Calculations on a sheet of C3NH5Br with rVV10 yield a VBM depth below vacuum of 6.65 eV.
Calculations on a sheet of Ge2SeTe with rev-vdW-DF2 yield a VBM depth below vacuum of 4.47 eV.
With PBEsol+D3(BJ), we obtain for a two-dimensional crystal of tin(IV) sulfide (isotropic in-plane strain of +1%) a VBM depth below vacuum of 6.78 eV.
Calculations on a two-dimensional crystal of WMoS3Se (+1% in-plane uniaxial strain perpendicular to the shortest lattice vector) with HSE06 (remark: doubtful) yield a VBM depth below vacuum of 6.29 eV.
Calculations on a two-dimensional crystal of Ga4TeSeS2 (uniaxially strained by -0.75% along a shortest lattice vector) with LDA (remark: doubtful) yield a VBM depth below vacuum of 5.63 eV.
Calculations on a two-dimensional crystal of Mo2S2SeTe (isotropic in-plane strain of +2.4%) with r²SCAN (remark: doubtful) yield a VBM depth below vacuum of 5.78 eV.
Calculations on a sheet of WMoO6 (+0.8% biaxial strain in its plane) with HSE12s (remark: doubtful) yield a VBM depth below vacuum of 9.63 eV.
Calculations on a sheet of GeBiSbTe4 (+3.6% biaxial strain in its plane) with HSE06 (remark: doubtful) yield a VBM depth below vacuum of 5.72 eV.
Calculations on a two-dimensional crystal of InSbGeTe4 with vdW-DF (remark: doubtful) yield a VBM depth below vacuum of 4.73 eV.
With LDA, we obtain for a two-dimensional crystal of CdSn5O6 (remark: doubtful) a VBM depth below vacuum of 4.83 eV.
Calculations on a sheet of AmOBr (+0.75% biaxial strain in its plane) with PBEsol+U yield a VBM depth below vacuum of 6.53 eV.
With LAK, we obtain for a two-dimensional crystal of ScSb3Se4Te2 (+3% in-plane uniaxial strain perpendicular to the shortest lattice vector, other dimensions fixed) (remark: doubtful) a VBM depth below vacuum of 5.84 eV.
Calculations on a sheet of Bi2O2ClBr (+1% biaxial strain in its plane) with GGA-PBEsol (remark: doubtful) yield a VBM depth below vacuum of 7.33 eV.
With revTPSS, we obtain for a two-dimensional crystal of indium monotelluride a VBM depth below vacuum of 5.54 eV.
Calculations on a two-dimensional crystal of PbFBr (keeping the PbFI lattice) with HSE03 yield a VBM depth below vacuum of 7.75 eV.
With WC, we obtain for a two-dimensional crystal of magnesium dichloride a VBM depth below vacuum of 8.28 eV.
With PBEsol+U, we obtain for a two-dimensional crystal of lanthanum triiodide a VBM depth below vacuum of 5.91 eV.
Calculations on a two-dimensional crystal of Sn2GeSe6 (isotropic in-plane strain of -1%) with PBEsol+D3(BJ) yield a VBM depth below vacuum of 5.59 eV.
Calculations on a two-dimensional crystal of ScAlCl6 with LDA yield a VBM depth below vacuum of 8.20 eV.
Calculations on a two-dimensional crystal of gold(I) fluoride (keeping the TlF lattice) with LDA yield a VBM depth below vacuum of 7.73 eV.
With HISS, we obtain for a two-dimensional crystal of yttrium(III) iodide a VBM depth below vacuum of 6.69 eV.
With r²SCAN, we obtain for a two-dimensional crystal of tin(II) sulfide (remark: doubtful: it relaxed to a cell whose proportions differ from the given one's by over 8%) a VBM depth below vacuum of 5.01 eV.
With GGA-PBEsol, we obtain for a two-dimensional crystal of SnZnSe2 (remark: doubtful) a VBM depth below vacuum of 5.28 eV.
With r²SCAN, we obtain for a two-dimensional crystal of GeBi2Se4 (remark: doubtful) a VBM depth below vacuum of 4.95 eV.